First-principles data

formula	symmetry	method	result
monoclinic Ca-Ga-Sn compound Ca2GaSn2	C2/m, monoclinic	DFT (r2SCAN)	field gradient Vzz (Ga) 1.45 ×10²¹ V/m²; field gradient's asymmetry (Ga) 0.69; quadrupole coupling size (Ga) 5.98 MHz; highest NQR line (Ga) 3.22 MHz
TlMnZrF7	Cmcm	r2SCAN+U	field gradient Vzz (Zr) 2.75 ×10²¹ V/m²; field gradient's asymmetry (Zr) 0.25; quadrupole coupling size (Zr) 11.7 MHz; highest NQR line (Zr) 3.47 MHz
K2SrUSe4	P2/m	r2SCAN+rVV10	field gradient Vzz (Sr) 2.71 ×10²¹ V/m²; field gradient's asymmetry (Sr) 0.76; quadrupole coupling size (Sr) 20.0 MHz; highest NQR line (Sr) 3.17 MHz
orthorhombic Y-Ni-Pd compound Y4Ni3Pd	Pmm2, orthorhombic	DFT (r2SCAN)	field gradient Vzz (Pd) 6.44 ×10²¹ V/m²; field gradient's asymmetry (Pd) 0.73; quadrupole coupling size (Pd) 103 MHz; highest NQR line (Pd) 28.5 MHz
triclinic LaBi6O4(PO4)4	P-1, triclinic	DFT (r2SCAN)	field gradient Vzz (La) -8.73 ×10²¹ V/m²; field gradient's asymmetry (La) 0.54; quadrupole coupling size (La) 43.5 MHz; highest NQR line (La) 9.03 MHz
tetragonal Sc-Rh-Ga compound Sc5RhGa4	P4/mmm, tetragonal	DFT (r2SCAN)	field gradient Vzz (Rh) -2.65 ×10²¹ V/m²; field gradient's asymmetry (Rh) 0.00
hexagonal Mg-Ag compound MgAg3	P63/mmc, hexagonal	DFT (r2SCAN)	field gradient Vzz (Mg) -0.08 ×10²¹ V/m²; field gradient's asymmetry (Mg) 0.00; quadrupole coupling size (Mg) 0.403 MHz; highest NQR line (Mg) 0.121 MHz; field gradient Vzz (Ag) 1.56 ×10²¹ V/m²; field gradient's asymmetry (Ag) 0.88
tetragonal Hf-Nb-Mo-Zn compound HfNbMoZn	P4mm, tetragonal	DFT (r2SCAN)	field gradient Vzz (Zn) -2.01 ×10²¹ V/m²; field gradient's asymmetry (Zn) 0.00; quadrupole coupling size (Zn) 5.93 MHz; highest NQR line (Zn) 1.78 MHz
monoclinic silver lead plutonium oxide (AgPbPuO5)	C2/c, monoclinic	r2SCAN+U	field gradient Vzz (Ag) -12.3 ×10²¹ V/m²; field gradient's asymmetry (Ag) 0.45; field gradient Vzz (Pb) 14.3 ×10²¹ V/m²; field gradient's asymmetry (Pb) 0.91
C26H32N10NiS2	P-1	r2SCAN+rVV10	field gradient Vzz (Ni) -2.38 ×10²¹ V/m²; field gradient's asymmetry (Ni) 0.99; quadrupole coupling size (Ni) 9.33 MHz; highest NQR line (Ni) 5.37 MHz; field gradient Vzz (S) 21.3 ×10²¹ V/m²; field gradient's asymmetry (S) 0.03
monoclinic manganese scandium oxide (MnSc3O7)	P21, monoclinic	r2SCAN+U	field gradient Vzz (Mn) -2.40 ×10²¹ V/m²; field gradient's asymmetry (Mn) 0.97; quadrupole coupling size (Mn) 19.2 MHz; highest NQR line (Mn) 5.09 MHz
tetragonal silver aluminum iodide (AgAlI4)	I-4, tetragonal	r2SCAN+rVV10	field gradient Vzz (I) 40.3 ×10²¹ V/m²; field gradient's asymmetry (I) 0.75; quadrupole coupling size (I) 670 MHz; highest NQR line (I) 185 MHz
orthorhombic potassium calcium copper chloride (K2CaCuCl5)	Cmc21, orthorhombic	r2SCAN+rVV10	field gradient Vzz (Ca) 0.79 ×10²¹ V/m²; field gradient's asymmetry (Ca) 0.09; quadrupole coupling size (Ca) 0.778 MHz; highest NQR line (Ca) 0.167 MHz; field gradient Vzz (Cu) 8.85 ×10²¹ V/m²; field gradient's asymmetry (Cu) 0.24
PdAuBi4	P21/c	r2SCAN+rVV10	field gradient Vzz (Pd) -0.99 ×10²¹ V/m²; field gradient's asymmetry (Pd) 0.36; quadrupole coupling size (Pd) 15.8 MHz; highest NQR line (Pd) 4.62 MHz
monoclinic YGeF7	P21/c, monoclinic	DFT (r2SCAN)	field gradient Vzz (Y) -5.61 ×10²¹ V/m²; field gradient's asymmetry (Y) 0.37; field gradient Vzz (Ge) -0.91 ×10²¹ V/m²; field gradient's asymmetry (Ge) 0.16; quadrupole coupling size (Ge) 4.29 MHz; highest NQR line (Ge) 0.714 MHz
Li4CrWPo2O12	P1	DFT (r2SCAN)	field gradient Vzz (Cr) 3.45 ×10²¹ V/m²; field gradient's asymmetry (Cr) 0.36; quadrupole coupling size (Cr) 12.5 MHz; highest NQR line (Cr) 6.38 MHz; field gradient Vzz (W) 16.0 ×10²¹ V/m²; field gradient's asymmetry (W) 0.24